{"compound": "NH2/NH-terminated amorphous Si3N4 (4.3 NH2/nm², 4.3 NH/nm²)", "system": "reaction N-H* + MoF6 → N-MoF5* + HF at a full inhibitor layer of acetic acid (bound by AcOH + NH2* → C2H3O2* + NH3; 4.3 per nm²), 1.16 nm² periodic slab, gas held at 10 Pa", "method": "transition-state theory on r2SCAN+rVV10", "remark": "not checked against measurements; its edge-sharing tetrahedra may be unusually reactive; one patch of a glass that a learned potential made; the slab has a lower form; with estimated vibrations", "Arrhenius activation energy of the reaction from the adsorbed state (400 °C) [eV]": 0.91, "log10 of the prefactor of the reaction from the adsorbed state in s⁻¹ (400 °C)": 11.2, "log10 of the rate constant of the reaction from the adsorbed state in s⁻¹ (400 °C)": 4.4, "log10 of the reverse rate constant in s⁻¹ (400 °C)": 3.1, "Arrhenius activation energy of desorption of the gaseous product (400 °C) [eV]": 0.47, "log10 of the prefactor of desorption of the gaseous product in s⁻¹ (400 °C)": 15.5}
{"compound": "OH-terminated amorphous SiO2 (4.1 OH nm⁻²)", "system": "reaction O-H* + MoO2Br2 → O-MoO2Br* + HBr at a full inhibitor layer of (dimethylamino)trimethylsilane (bound by SiMe3(NMe2) + H* → SiC3H9* + C2H7N; 2.8 per nm²), 1.45 nm² periodic slab, gas held at 10 Pa", "method": "transition-state theory on HSE06-D3(BJ)//r2SCAN+rVV10", "remark": "not checked against measurements; one patch of a glass that a learned potential made; the slab has a lower form; with estimated vibrations", "Arrhenius activation energy of the reaction from the adsorbed state (400 °C) [eV]": 1.27, "log10 of the rate constant of the reaction from the adsorbed state in s⁻¹ (400 °C)": 2.4, "log10 of the reverse rate constant in s⁻¹ (400 °C)": 5.9, "log10 of the reaction probability per collision (400 °C)": -10.8}
{"compound": "OH-terminated amorphous Al2O3 (7.2 OH nm⁻²)", "system": "reaction O-H* + Ru(cymene)(chd) → O-Ru(cymene)(chd·H)* (Ru(cymene)(chd) = (1,3-cyclohexadiene)(p-cymene)ruthenium), 1.11 nm² periodic slab, gas held at 10 Pa", "method": "transition-state theory on optB88-vdW//r2SCAN+rVV10", "remark": "r2SCAN+rVV10 missed its lab check on sticking probabilities; a lower path may exist; crowded by its periodic images; includes a surface proton's move; one patch of a glass that a learned potential made; the saddle may be that of another motion; the slab has a lower form", "Arrhenius activation energy of the reaction from the adsorbed state (250 °C) [eV]": 0.92, "log10 of the rate constant of the reaction from the adsorbed state in s⁻¹ (250 °C)": 2.7, "log10 of the forward rate per site in s⁻¹, ignoring the reverse reaction (250 °C)": 1.4}